We ran DFT-r2SCAN on the (100) facet of Cu₇Ag₂ (C2/m, No. 12) (15.6 Å film) and found that its E_surf is 1.43 J/m2.
We ran r2SCAN+SOC on the (010) surface of LiCdInSe3 (Cm) (6.3 Å film) (remark: doubtful: it includes the strain energy of another functional's geometry) and found that its E_surf is 0.43 J/m2.
We ran MACE-MPA-0 (machine-learned potential) on the (010) facet of Al₂Cu₂Ni (Cm, No. 8) (5.3 Å film) and found that its E_surf is 1.61 J/m2.
We ran SevenNet-l3i5 (machine-learned potential) on the (100) facet of Sn₃RuY (I4mm, No. 107) (7.0 Å film) (remark: doubtful: the cell's symmetry or starting geometry may have kept it from a lower structure) and found that its E_surf is 0.54 J/m2.
When the (100) surface of MgCdO2 (Pmmn) (9.4 Å film) is calculated with rVV10 (remark: doubtful: it includes the strain energy of another functional's geometry), the E_surf is 1.76 J/m2.
We ran DFT-HSE06 on the (110) surface of InGaSb2 (Pmc21) (7.7 Å film) (remark: doubtful: it includes the strain energy of another functional's geometry) and found that its E_surf is 0.38 J/m2.
We ran r2SCAN+SOC on the (101) facet of ZnIr₅Nb₄ (P4/mmm, No. 123) (8.5 Å film) (remark: doubtful: it includes the strain energy of another functional's geometry) and found that its E_surf is 2.82 J/m2.
We ran DFT-PBEsol on the (11-20) surface of Zr3Ta2AlC2 (P3m1) (7.9 Å film) and found that its E_surf is 2.47 J/m2.
When the (110) facet of ZnCu₂Zr (Fm3̄m, No. 225) (4.3 Å film) is calculated with DFT-r2SCAN, the E_surf is 1.69 J/m2.
We ran DFT-HSE06 on the (010) facet of Ni₃PdCo (Cm, No. 8) (5.1 Å film) (remark: doubtful: it includes the strain energy of another functional's geometry) and found that its E_surf is 1.64 J/m2.
We ran DFT-r2SCAN on the (112̄0) facet of MoNbN (P3m1, No. 156) (6.2 Å film) and found that its E_surf is 2.21 J/m2.
We ran vdW-DF3-opt2 on the (112̄0) facet of CaGeO₃ (R3̄, No. 148) (5.2 Å film) (remark: doubtful: it includes the strain energy of another functional's geometry) and found that its E_surf is 0.92 J/m2.